Calculated properties

C (Fd-3m), Al on C's site next to Be on C's site, charge -1, atom: Al with 6 C at 1.86 to 2.25 Å and 1 Be at 1.96 Å, part of the defect / HSE06 ΔSCF on r2SCAN geometries (remark: such values missed their lab check, which had only other elements; one k-point can split like atoms by about 0.3 eV) / core-level Al 2p binding-energy shift (relative to Al on C's site at charge -1) 1.42 eV
anatase titanium(IV) oxide (I4₁/amd, no. 141), interstitial Hf (Hfᵢ), in the lowest-energy configuration along its migration path / PBEsol (remark: not checked against measurements) / relaxation volume (charge +4, Fermi level at the valence band top) 25.4 Å³ / relaxation volume (charge +4, Fermi level at the conduction band bottom) 20.5 Å³
rock salt Al0.75Sc0.25N with Zn on 8.33% of the cation sites and Hf on 8.33% of the cation sites, stress-free, one quasi-random Al28Sc12Hf4Zn4N48 cell / r2SCAN+rVV10 / effective coordination number of Hf 5.9 / mean bond length of Hf 2.154 Å / effective coordination number of N 5.7 / mean bond length of N 2.106 Å
cleavage of the Si-C bond in SiF₃-C₂H₅ by aqueous F⁻, a cluster model for as-deposited and plasma-treated low-k dielectrics, 3 added explicit waters, c(etchant) = 1 mol/L, along the associative path / ωB97M-V/C-PCM//B3LYP-D4 (remark: this method missed its lab check) / Gibbs energy of the reactant complex relative to the separated reactants (25 °C) 39.3 kJ/mol / Gibbs energy of the first transition state relative to the separated reactants (Si-F forms and Si-O forms, 25 °C) 93.6 kJ/mol / Gibbs energy of the intermediate relative to the separated reactants (adduct, 25 °C) 15.2 kJ/mol / Gibbs energy of the second transition state relative to the separated reactants (Si-C breaks and H transfer, 25 °C) 117.1 kJ/mol / Gibbs energy of the product complex relative to the separated reactants (25 °C) -114.9 kJ/mol